At the r²SCAN level, Rh2VTi3 (Cmmm, #65) shows a shortest Ti–V bond length of 2.65 Å and a shortest Ti–Rh bond length of 2.68 Å.

According to r2SCAN+U, VZnSrF6 (P312, #149) has a shortest Zn–F bond length of 2.03 Å, a shortest V–F bond length of 2.08 Å and a shortest Sr–F bond length of 2.44 Å.

At the r2SCAN+rVV10 level, C15H14N4O (P2_1, #4) shows a shortest C–H bond length of 1.08 Å, a shortest C–N bond length of 1.31 Å, a NN C–C separation of 1.34 Å, a shortest C–O bond length of 1.36 Å and a NN N–N separation of 1.36 Å.

According to r²SCAN, Cu2Ni15Sr2 (R-3m, #166) has a NN Cu–Cu separation of 2.36 Å, a NN Ni–Ni separation of 2.36 Å and a shortest Sr–Cu bond length of 2.97 Å.

According to r²SCAN, Na6Au2O (Fm-3m) has a shortest Na–O bond length of 2.21 Å and a shortest Na–Au bond length of 3.29 Å.

At the r²SCAN level, YSc2Ir3 (P4/mmm) shows a shortest Sc–Ir bond length of 2.77 Å and a shortest Y–Ir bond length of 2.96 Å.

At the r2SCAN+U+rVV10 level, Mn2PdI6 (P-31m) shows a shortest Pd–I bond length of 2.85 Å and a shortest Mn–I bond length of 2.90 Å.

At the r²SCAN level, CoIrGe (Pnma) shows a shortest Co–Ge bond length of 2.46 Å and a shortest Ir–Ge bond length of 2.48 Å.